Q: What does r2SCAN+SOC give for Ag3SbI2F6 in C2/m?
A: The SOC-induced valence-band spin splitting is 0.00 meV, the α (VB spin splitting) is 0.00 eV Å, the conduction-band spin splitting is 0.00 meV and the conduction band spin splitting parameter α_c is 0.00 eV Å.

Q: What does r2SCAN+SOC give for C5H15NO6P2 in P-1?
A: The SOC-induced valence-band spin splitting is 0.00 meV, the α (VB spin splitting) is 0.00 eV Å, the conduction-band spin splitting is 0.00 meV and the conduction band spin splitting parameter α_c is 0.00 eV Å.

Task: estimate the r2SCAN+SOC result for Rb3Y3SnS8 in R-3m.
Answer: SOC-induced valence-band spin splitting 0.00 meV, α (VB spin splitting) 0.00 eV Å, conduction-band spin splitting 0.00 meV and conduction band spin splitting parameter α_c 0.00 eV Å

Task: estimate the r2SCAN+SOC result for PbSe3 in P21/m.
Answer: SOC-induced valence-band spin splitting 0.00 meV, α (VB spin splitting) 0.00 eV Å, conduction-band spin splitting 0.00 meV and conduction band spin splitting parameter α_c 0.00 eV Å